Calculations on Li on Ga's site next to Si on Ga's site in β-Ga2O3 [C2/m] (charge +1, spin 1, on the Ga site with 4 O at a mean 1.84 Å and the Ga site with 4 O at a mean 1.84 Å, about C1 symmetry, nucleus: O with 1 Li at 1.97 Å and 2 Ga at 2.00 to 2.03 Å, with the most spin) with r2SCAN on HSE06 geometries (remark: in a test radical the isotropic part was over 25% off the all-electron value) yield a ¹⁷O hyperfine coupling (A$_{xx}$ + A$_{yy}$ + A$_{zz}$)/3 of -50.9 MHz and an axial component of the ¹⁷O hyperfine tensor, (A∥ − A$_{iso}$)/2 of -63.9 MHz.